Simulation summary

PtFeSe [P-3m1] by SOGGA (remark: doubtful: it includes the strain energy of another functional's geometry) -> ΔH_f -0.01 eV/atom
Cu₃Pt₂Co [Pmmm] by LDA (VWN) -> DOS near E_F (about ±0.2 eV) 0.746 states/eV per atom, spin polarization near E_F -45.71 %, maximum local spin moment 1.810 μ_B
Ni₃Pt₂Co₂ [C2/m], +1.6% [010] uniaxial strain by hybrid DFT (HSE06) (remark: doubtful: it relaxed to a cell whose proportions differ from the given one's by over 8%) -> V/N 13.1 Å³/atom
C₁₂H₁₁Cl₃CoN₆ [P-1], under 0.5 GPa by optB86b-vdW -> maximum local spin moment 2.406 μ_B
Ta₃ZrSi₃Ge [Pm] by PET-OMat-S (machine-learned potential) -> Hill shear modulus 75.73 GPa, E_VRH 197.4 GPa, Poisson's ratio ν_H in the Hill approximation 0.303, isotropic aggregate V_P 5.160 km/s, S-wave velocity of the polycrystalline material 2.741 km/s, Θ_D (elastic) 359.7 K
Al2Ga2N3As [P3m1], -3.6% uniaxial strain along [0001] by DFT (r2SCAN) -> V/N 13.2 Å³/atom
tetragonal SrSnO3 [I4/mcm], -3% biaxial strain in the (001) plane by DFT (r2SCAN) (remark: doubtful) -> hole effective mass m_h* harmonically averaged over directions 1.594 m_0
PdIrLaSb₂ [P4/nmm], -1.5% [001] uniaxial strain by DFT (PBEsol) -> DOS near E_F (about ±0.2 eV) 0.420 states/eV per atom, strain-induced change in total energy 1.779 meV/atom, axial stress under uniaxial loading (tensile positive) -1.296 GPa
H₄Hg₂N₂BrCl [Pmm2] by DFT-LDA (remark: doubtful: it includes the strain energy of another functional's geometry) -> ΔH_f -0.52 eV/atom
Zn₃NiGd₂ [Pmm2] by DFT (r2SCAN) -> DOS near E_F (about ±0.2 eV) 0.691 states/eV per atom, spin polarization near E_F 13.26 %, maximum local spin moment 6.936 μ_B
B20 manganese monogermanide by DFT (r2SCAN) -> net spin moment 1.26 μ_B/atom; vs experiment: saturation moment per atom = 0.95 μB (B20, in a saturating field, 5 K, approximate; field-induced technical saturation above about 13 T, helimagnet, magnetization curves)
Cr₂Ta₅ [R-3m], +1.5% equibiaxial strain in (0001) by WC -> computed band gap 0.00 eV